Simulation summary

Ta2FeCo3 (space group R-3m)
functional: r²SCAN
magnetization M: 1.2 μ_B/atom

Fr2Zn3F8 (space group C2/m)
functional: HSE
theoretical Eg^dir: 6.39 eV
theoretical Eg^SOC: 6.18 eV
theoretical minimum vertical band gap in the presence of SOC: 6.34 eV

ScPt2 (space group I41/amd)
functional: r²SCAN
volume-specific absorption cross-section σ_abs/V of a small sphere in H₂O (400–700 nm): 10 μm²/μm³
volume-specific absorption cross-section σ_abs/V of a small sphere in H₂O (700–1350 nm): 4.5 μm²/μm³

PbSeO3 (space group P21/c)
functional: r²SCAN
average net Bader charge per Pb atom: 1.49 e
average net Bader charge per Se atom: 2.00 e
average net Bader charge per O atom: -1.16 e

La2Cu2Ga3 (space group Cmcm)
functional: r²SCAN
electric field gradient Vzz at Cu: -3.06 ×10²¹ V/m²
Cu-site field-gradient asymmetry parameter: 0.01
Cu quadrupolar coupling constant CQ (absolute value): 16.3 MHz
maximum copper nuclear quadrupole resonance (NQR) frequency: 8.13 MHz

SrFeAl9 (space group P63/mmc)
functional: r²SCAN
width of the hyperbolic region: 0.00 eV
average interband contribution to Im(ε) in the 800–2500 nm range: 42

NiAl2O4 (space group Cm)
functional: r2SCAN+U
electron effective mass along b: 7.1 m_e

Rh2FeSi (space group I4/mmm)
functional: r²SCAN
intraband plasma frequency: 5.39 eV
√⟨v_F²⟩: 7.36 ×10⁵ m/s
resistivity–mean free path product (ρλ): 14.0 ×10⁻¹⁶ Ω m²
minimum plasma energy ħω_p: 4.46 eV
maximum plasma frequency: 6.87 eV
ρλ product along the best axis: 8.72 ×10⁻¹⁶ Ω m²